First-principles data

formula  space group  theory  ΔE_f [eV per atom]  measured
Cu3PdO6  P2/m  DFT (r2SCAN)  -0.56  -
Pd4Au5  I4/mmm  DFT (r2SCAN)  -0.10  -
Hf6MnP2  P-62m  DFT (r2SCAN)  -0.70  -
Y6BiAs4  Cmcm  r2SCAN+rVV10  -1.55  -
Hf2Cu2In  P4/mbm  DFT (r2SCAN)  -0.27  -
TlCuTcF6  P312  DFT (r2SCAN)  -2.06  -
La5O4(TeO3)2I3  C2/m  DFT (r2SCAN)  -2.73  -
Rb2TbGaSi4O12  C2/c  DFT (r2SCAN)  -2.96  -
MgMnO(AsO4)  P212121  r2SCAN+U  -2.02  -
Sr3Ag8  Immm  DFT (r2SCAN)  -0.20  -
La4As3Se  Pmmm  r2SCAN+rVV10  -1.99  -
In2Te  Cmcm  r2SCAN+rVV10  -0.25  In2Te (phase not stated): formation enthalpy -19 kcal/mol (298 K)
BiAlRhO6  P-31c  DFT (r2SCAN)  -1.54  -
Ti6Ta2Nb  Ibam  DFT (r2SCAN)  0.08  -
C7H13Cl2N3O2  P21  r2SCAN+rVV10  -0.40  -
CaY2Cu  P4/mmm  DFT (r2SCAN)  -0.04  -
ordered CaTe0.75Se0.25  Cmmm  r2SCAN+rVV10  -2.01  -
Cs3LiV2Cl9  C2/m  r2SCAN+U+rVV10  -1.97  -
RbTl3Ce2Se6  C2/m  r2SCAN+rVV10  -1.27  -
Y2Rh4Ga5  Fmmm  DFT (r2SCAN)  -0.77  -
SrZn2InGa  I4mm  DFT (r2SCAN)  -0.37  -
NiGe14Si17  Pm  DFT (r2SCAN)  0.05  -
Ti3Ru2Ag  P4/mmm  DFT (r2SCAN)  -0.48  -
CuInZrTeSe2  Cmcm  r2SCAN+rVV10  -0.82  -